DFT results

When Ni(CH2CHCH2)Cp adsorbed on Ni/Si-terminated NiSi(111) precovered with 13.0 Si per nm² (1.16 nm² surface supercell) is calculated with RPBE//rev-vdW-DF2 (remark: the same calculation in rev-vdW-DF2 missed its lab check on clean surfaces; it binds differently on the clean surface), the change in E_ads with respect to the pristine surface (positive = less strongly bound) is 0.92 eV.